Computed values

rev-vdW-DF2 run on solid C16H48SeSi8 (SMILES C[Si](C)(C)[Si]1([Si](C)(C)C)[Se][Si]([Si](C)(C)C)([Si](C)(C)C)[Si](C)(C)[Si]1(C)C), molecular solid, space group: P2/c, formula units per primitive cell: 2 finished: mean r(Se–Si) = 2.361 Å, mean r(Si–C) = 1.891 Å, mean Si-Si bond length = 2.359 Å, minimum intermolecular C–H distance = 2.86 Å, minimum intermolecular H–H distance = 2.32 Å, minimum intermolecular C–C distance = 3.69 Å